- Zr5Al3C(10-10) on hexagonal La(0001): r2SCAN+rVV10 work of separation 2.35 J/m², shortest distance across 3.02 Å, contact potential 1.19 eV
- MgPd(100) on Hf3Si2(100): r2SCAN+rVV10 work of separation 4.26 J/m², shortest distance across 2.41 Å, contact potential 1.10 eV
- InTe(100) on BaMoO4(001): r2SCAN+rVV10 (remark: this method failed a lab check: work of separation) work of separation 0.33 J/m²
- NiSi(001) on K2PtS2(011): r2SCAN+rVV10 (remark: this method failed a lab check: work of separation) work of separation 0.74 J/m²